Computed values

Compound, Space group, Case, Theory, Remark, Result
Al, No. 225, "(111) slab, t_film = 16.3 Å", PBEsol, -, N(E) within ~0.2 eV of EF 0.434 states/eV per atom
TaNb3, No. 225, -, r2SCAN, -, N(E) within ~0.2 eV of EF 1.417 states/eV per atom; avg. Fermi velocity vF 5.494 10⁵ m/s
TaGa3, -, "(100) slab, ~10 Å thick, outermost Ga replaced by Cd", PBEsol, -, N(E) within ~0.2 eV of EF 0.607 states/eV per atom
TiMo, -, "(001) slab, approximately 10 Å thick, {211} in cubic notation", PBE, -, N(E) within ~0.2 eV of EF 1.344 states/eV per atom
AlB2, No. 191, "(11-20) slab, t_film = 7.5 Å", PBEsol, -, N(E) within ~0.2 eV of EF 0.176 states/eV per atom
TaNbB2, Amm2, "(010) surface, 9.8 Å film", PBEsol, -, N(E) within ~0.2 eV of EF 0.501 states/eV per atom
hcp Ru, P63/mmc, "(0001) surface, 12.9 Å film", PBEsol, -, N(E) within ~0.2 eV of EF 1.024 states/eV per atom
PdPb2, No. 140, "(101) slab, t_film = 11.1 Å", PBEsol, -, N(E) within ~0.2 eV of EF 0.476 states/eV per atom
Ru3Ni, No. 36, -, LDA, -, N(E) within ~0.2 eV of EF 1.084 states/eV per atom
GaAl3As4, P-3m1, "(11-20) surface, 3.7 Å film", PBE, -, N(E) within ~0.2 eV of EF 0.305 states/eV per atom
Sr2CuO3, No. 71, "(100) slab, t_film = 3.6 Å", BLYP, -, N(E) within ~0.2 eV of EF 0.349 states/eV per atom
Bi, -, "(11-20) film, about 12 Å thick", LDA, doubtful, N(E) within ~0.2 eV of EF 0.126 states/eV per atom
FeB-type YPt, -, "(010) slab, t_film = 6.7 Å", PW91, -, N(E) within ~0.2 eV of EF 0.559 states/eV per atom
CoNiSi2, No. 25, -, PBE, -, N(E) within ~0.2 eV of EF 0.370 states/eV per atom; avg. Fermi velocity vF 3.928 10⁵ m/s; spin polarisation in the vicinity of the Fermi level -30.12 %; highest spin magnetic moment among all atomic sites 0.351 Bohr magnetons
LuNi2B2C, No. 139, "(100) slab, t_film = 5.2 Å", r2SCAN, -, N(E) within ~0.2 eV of EF 0.549 states/eV per atom
Ta2NbSi6, No. 21, "(001) slab, t_film = 6.6 Å", PBEsol, -, N(E) within ~0.2 eV of EF 0.862 states/eV per atom
Cr, Im-3m, "(001) surface, 5.6 Å film", LDA, doubtful, N(E) within ~0.2 eV of EF 1.498 states/eV per atom
MgZrRuIn, No. 99, "(110) slab, t_film = 11.6 Å", PBEsol, -, N(E) within ~0.2 eV of EF 0.713 states/eV per atom
SiC, Cm, -, PBEsol, -, N(E) within ~0.2 eV of EF 0.214 states/eV per atom
Li, -, "(110) slab, ~11 Å thick, outermost Li replaced by Cd", PBE, -, N(E) within ~0.2 eV of EF 0.525 states/eV per atom
MnGe, P213, "(001) surface, 9.2 Å film", LDA, -, N(E) within ~0.2 eV of EF 0.694 states/eV per atom; spin polarisation in the vicinity of the Fermi level -17.91 %; highest spin magnetic moment among all atomic sites 2.498 Bohr magnetons
SrCuO2, No. 63, "(001) slab, t_film = 6.0 Å", PBE, -, N(E) within ~0.2 eV of EF 0.725 states/eV per atom
NiCu, -, "(101) slab, approximately 8 Å thick, {111} in cubic notation", PBE, doubtful, N(E) within ~0.2 eV of EF 1.217 states/eV per atom
CrFeTe2, P-3m1, "(11-20) surface, 6.0 Å film", PBEsol, -, N(E) within ~0.2 eV of EF 0.971 states/eV per atom; highest spin magnetic moment among all atomic sites 3.143 Bohr magnetons
WMo, Cmmm, "(010) surface, 8.9 Å film", PBE, -, N(E) within ~0.2 eV of EF 0.778 states/eV per atom
InSb, No. 59, "(010) slab, t_film = 17.5 Å", PW91, -, N(E) within ~0.2 eV of EF 0.470 states/eV per atom
B2 AgY, -, "(110) slab, t_film = 12.7 Å", PBEsol, -, N(E) within ~0.2 eV of EF 0.775 states/eV per atom
NbBiCl, No. 156, "nanosheet, thickness of 3 layers", LDA, -, N(E) within ~0.2 eV of EF 0.555 states/eV per atom
ZrTiN, No. 31, "(100) slab, t_film = 4.8 Å", r2SCAN, -, N(E) within ~0.2 eV of EF 0.962 states/eV per atom
TiTaSi4, No. 22, -, PBEsol, -, N(E) within ~0.2 eV of EF 0.253 states/eV per atom
PtCu2Al2, No. 12, "(001) slab, t_film = 13.4 Å", r2SCAN, -, N(E) within ~0.2 eV of EF 0.262 states/eV per atom
W4SeTe7, No. 6, "nanosheet, layer count 1", PBE+D3(BJ), -, N(E) within ~0.2 eV of EF 0.200 states/eV per atom